Q: What does DFT-r2SCAN give for LaGe5 (space group Immm) (+1.5% biaxial strain in the (100) plane)?
A: The longest La bond length in the first coordination shell is 3.571 Å and the strain perpendicular to the (100) plane is -0.987 %.

Q: What does DFT-HSE06 give for LaTaO4 (space group Cmc2_1) (+3% biaxial strain in the (100) plane)?
A: The longest La bond length in the first coordination shell is 3.142 Å and the strain perpendicular to the (100) plane is -1.346 %.

Q: What does DFT-r2SCAN give for LaYCo (space group Immm) (-0.8% uniaxial strain along [100])?
A: The longest La bond length in the first coordination shell is 2.600 Å and the mean lateral strain ε_lat is 0.203 %.